Crystal; Case; Method; Remark; Initial-state Ga 1s binding-energy shift (relative to its element's mean in the defect-free film) [eV]; Initial-state Ga 1s binding-energy shift (relative to the same atom without the defect) [eV]
a-InGaZnO₄ (cooling rate 3 K/ps); "Ga atom (bonded to 4 O; 2.40 Å from the defect) at interstitial H (charge +1; as a hydroxyl; nearest metals Zn at 2.3 Å, Ga at 2.4 Å, In at 2.5 Å, In at 2.8 Å and Zn at 3.0 Å)"; DFT-r2SCAN; "not checked against measurements; a learned potential made the glass; includes a lasting rearrangement of the glass; without the cell's charged background, about 0.2 eV higher per unit of positive charge; with the core hole its sign may differ"; -0.08; 0.07